compound  symmetry  case  theory  remark  result
InP(110) surface carrying 12.2 adsorbed chlorine atoms per nm², with no adsorbates beforehand  -  1.47 nm² cell  HSE06//r2SCAN+rVV10  a rebuilt layer, which a real surface needn't reach; r2SCAN+rVV10 missed its lab check on level shifts  highest occupied level of the slab's upper half (relative to vacuum) -7.42 eV; lowest unoccupied level of the slab's upper half (relative to vacuum) -5.51 eV
Cr(CO)6 adsorbed on hydroxylated monoclinic HfO2(-111) with 2.3 × 10¹⁴ terminal and 2.3 × 10¹⁴ bridging OH per cm²  -  coverage 0.76 per nm², intact  RPBE-D3//r2SCAN+rVV10  not checked against measurements; a bond of the surface opens  adsorption energy (negative if bound) -0.42 eV
cyclic adsorbate cyclo[C(CHCH2)CCCHCH] on a Ru(10-15) slab  -  -  rev-vdW-DF2  -  shortest bond from adsorbate C to surface Ru 2.02 Å; longest C-C bond length within the adsorbate 1.47 Å
a-InGaZnO4  -  In atom (bonded to 4 O and 1 H; to 5 O without the defect; 1.97 Å from the defect) at an O vacancy holding two H (charge +2; as one H on metal and a hydroxyl; the missing O was bonded to 2 In and 1 Zn; nearest metals In at 2.0 Å, In at 2.3 Å, Zn at 2.7 Å, Ga at 3.4 Å and Ga at 3.6 Å)  r²SCAN  not checked against measurements; a learned potential made the glass; the structure isn't a minimum in HSE06; without the cell's charged background, about 0.2 eV higher per unit of positive charge; with the core hole its sign may differ  initial-state In 1s binding-energy shift (relative to its element's mean in the defect-free film) 0.29 eV; initial-state In 1s binding-energy shift (relative to the same atom without the defect) 0.53 eV
HfO2, tetragonal, S.G. P42/nmc, cation sites 6.25% Sc and 3.12% W  -  stress-free, one quasi-random Hf29Sc2WO64 cell  r2SCAN+rVV10  -  density 10.200 g/cm³; effective polar phonon frequency 163 cm-1
otherwise bare Ge(001)-(2×1)  -  reaction H* + H* → H2(g) (recombinative desorption) at neighbouring atoms of two dimers in one row (Ge-H and Sn-H), 2.56 nm² cell  r2SCAN+rVV10  -  zero-point correction to the activation barrier -0.09 eV; zero-point correction to the reaction energy (to the separated products) -0.10 eV
amorphous In-Ga-Zn oxide (In:Ga:Zn = 1:1:2)  -  O atom (bonded to 1 Ga and 3 Zn at 1.82 to 2.22 Å), defect-free, quenched sample 4  LAK on r2SCAN geometries  such values missed their lab check; a learned potential made the glass  quadrupole coupling C_Q of ¹⁷O -2.45 MHz
gaseous ZrF3Cl  -  name: chlorotrifluorozirconium  PBE0-D3(BJ)//ωB97X-D3(BJ)  not checked against measurements  adiabatic ionization energy 11.84 eV; adiabatic electron affinity 0.85 eV; anion vertical detachment energy 2.06 eV
gaseous CrI2  -  name: chromium diiodide  ωB97M-V without VV10//ωB97X-D3(BJ)  not checked against measurements  mean static electronic polarizability 16.3 Å³
the gas-phase dissociative electron attachment e⁻ + SiMe2(NEtMe) → SiMe2⁻ + NEtMe  -  -  CCSD(T)//ωB97X-D3(BJ)  not checked against measurements  thermochemical threshold energy at 0 K 2.45 eV
aqueous cleavage of the Si-O bond of Si(OH)-O at a corner of the prism Si6O9, on the edge between its two triangles, whose other corners bear H (a cluster model of SiO2) by F⁻  -  3 further explicit waters, etchant at 1 mol/L, associative path  ωB97M-V/SMD//B3LYP-D4  this method missed its lab check  Gibbs energy of the reactant complex relative to the separated reactants (25 °C) 14.1 kJ/mol; Gibbs energy of the first transition state relative to the separated reactants (Si-F forms, 25 °C) 38.2 kJ/mol; Gibbs energy of the intermediate relative to the separated reactants (adduct, 25 °C) 12.4 kJ/mol; Gibbs energy of the second transition state relative to the separated reactants (Si-O breaks, 25 °C) 59.0 kJ/mol; Gibbs energy of the product complex relative to the separated reactants (25 °C) 17.2 kJ/mol
clean (100) surface of tungsten  -  one impact of a neutral 15 eV He atom, incident along the normal, on a line that passes 0.35 Å from W 1.5 Å below the top and 1.87 Å from W 3.1 Å below the top, slab at 0 K, depths below the host's highest atom, negative above it  r2SCAN molecular dynamics  one trajectory, not a mean  kinetic energy of the projectile (at 17.8 fs) 8.89 eV; kinetic energy of the projectile (at 24.7 fs) 12.17 eV; kinetic energy of the projectile (at 27.4 fs) 12.94 eV; kinetic energy of the projectile (at 30 fs) 13.26 eV; kinetic energy of the projectile (at 35.1 fs) 13.47 eV
Y substituting for Hf at the 180° domain wall on (010) in ferroelectric orthorhombic (Pca2_1) HfO2  -  with the tetragonal pattern kept and the polar layers in register, charge -1, defect at (0, 0, 0) of the non-polar parent's cell, one defect per 53 Å² of wall, wall moving with oxygen staying in its cation tetrahedron  r2SCAN+rVV10  not checked against measurements; a well on the path isn't counted; uncorrected for its images' field, which can attract the wall  highest overall climb for the wall to pass the defect (easier direction) 0.436 eV; highest overall climb for the wall to pass the defect (harder direction) 0.461 eV
perovskite phase of BaTiO3  -  (001) film clamped to the lattice of SrMoO3, space group Cm  r2SCAN+rVV10  not checked against measurements  mean bond length of Ba 2.824 Å; shortest bond of Ba 2.771 Å; effective coordination number of Ba 11.9; largest displacement of Ba from its ideal site 0.10 Å; mean bond length of Ti 1.952 Å; shortest bond of Ti 1.841 Å
amorphous In-Zn oxide (In:Zn = 1:3)  -  Zn atom (bonded to 4 O; 2.39 Å from the defect) at interstitial H (charge -1; as a hydroxyl; nearest metals Zn at 2.3 Å, Zn at 2.3 Å, Zn at 2.4 Å, Zn at 2.5 Å and Zn at 2.7 Å)  r²SCAN  such values missed their lab check; a learned potential made the glass; it may ionize in a larger cell; metals trap two of the electrons, and in HSE06 such forms are almost never as stable as charge +1; includes a lasting rearrangement of the glass  quadrupole coupling C_Q of ⁶⁷Zn 14.9 MHz; field-gradient asymmetry η 0.80
P at the Mo(110)/TaN(0001) coincidence interface with Ta-terminated WC-type TaN  -  one solute atom per 1.05 nm², matched at 15:14 surface cells, rotated by 0.4°, TaN strained by 1.4% and -0.7%  RPBE  the same calculation in r2SCAN missed its lab check; an idealized interface, with no sites tried inside the TaN  Rice-Wang change in the work of separation per solute atom (negative if embrittling) (solute on the Mo fracture surface) -1.79 eV
amorphous InGaZnO_x (In/Ga/Zn molar ratio 2/1/1)  -  O atom (bonded to 2 In and 1 Ga at 1.80 to 2.15 Å) (the lower in coupling of 2 such), defect-free, quenched sample 3  r2SCAN with semicore states  such values missed their lab check; a learned potential made the glass  quadrupole coupling C_Q of ¹⁷O 5.26 MHz
gas-phase dissociative ionization e⁻ + Si(OEt) → Si⁺ + OEt + 2 e⁻  -  -  r2SCAN-D4//ωB97X-D3(BJ)  not checked against measurements; a structure keeps a stray imaginary mode  thermochemical threshold energy at 0 K 12.65 eV
perovskite SrTiO3 with 1 Ti replaced by Hf in a supercell of 4 formula units  -  (001) film at +2% biaxial strain, space group P1, pseudocubic axes a ≤ b  r2SCAN+rVV10  not checked against measurements; for one orientation of the dopants; the cell is polar, so this may be a frozen ferroelectric's response; omits the quantum motion that keeps real SrTiO3 non-polar; includes local shifts around the defects  ionic polarization from formal charges 19.9 μC/cm²
OH-terminated α-cristobalite SiO2(101) with 4.9 single Si-OH groups per nm²  -  band of the bend of OH bonded to Si (mixed with the Si-O stretch of OH bonded to Si; the lower in wavenumber of 2 such; one mode per cell) at the reacting site before the step O-H* + HfBr4 → O-HfBr3* + HBr, 1.6 nm² cell  r2SCAN+rVV10  such values missed their lab check in r2SCAN+rVV10  harmonic wavenumber 903 cm-1; harmonic wavenumber with D in place of H 660 cm-1
CoSi2  -  close-packed step with a triangular microfacet (type B) between (111) terraces, fluorite structure, unreconstructed, terrace ending in a whole Si-Co-Si layer, one layer high, from the vicinal (331) surface with terraces 7.6 Å wide, third lowest-energy edge termination in PBEsol at midway chemical potentials, whose least coordinated atom is Co with 4 neighbours, with 1 fewer Si atom per period than the crystal and its terraces would have  LDA on rescaled PBEsol geometries  the same calculation in r2SCAN+rVV10 missed its lab check  step formation energy per period (chemical potentials midway between the pure elements' limits) 1745 meV; step formation energy per length (chemical potentials midway between the pure elements' limits) 466.7 meV/Å; step formation energy per period (Co-rich, at pure Co's chemical potential) 1283 meV; step formation energy per period (Si-rich, at pure Si's chemical potential) 2206 meV
beta-Ga2O3  C2/m  Ti on Ga's site next to interstitial O, charge +1, at a 6-fold site of Ga and a 3-fold site of O, C1 symmetry, atom: the defect's O, with 1 O, 1 Ti and 1 Ga as neighbours  r²SCAN  -  single-atom (Einstein) wavenumber (stiffest axis, with all other atoms held) 608 cm-1; single-atom (Einstein) wavenumber (middle axis, with all other atoms held) 423 cm-1; single-atom (Einstein) wavenumber (softest axis, with all other atoms held) 304 cm-1
gas-phase reaction BCl3 + (CH3)2NNH2 → BCl2NHN(CH3)2 + HCl  -  -  PW6B95-D3(BJ)//ωB97X-D3(BJ)  -  reaction enthalpy at 298 K -56.2 kJ/mol
a-In-Zn-O (cation ratio In:Zn = 1:5)  -  O atom (neighbours Zn at 1.96 Å (which has 4 O), Zn at 1.98 Å (4 O), Zn at 2.13 Å (4 O), In at 2.17 Å (5 O); 2.84 Å from the defect) at an O vacancy (charge 0; the missing O was bonded to 4 Zn; nearest metals Zn at 1.7 Å, Zn at 1.9 Å, Zn at 2.1 Å, Zn at 2.8 Å and Zn at 2.9 Å)  HSE06 ΔSCF on r2SCAN geometries  not checked against measurements; a learned potential made the glass; it may ionize in a larger cell  core-level O 1s binding-energy shift (relative to its element's mean in the defect-free film) 0.17 eV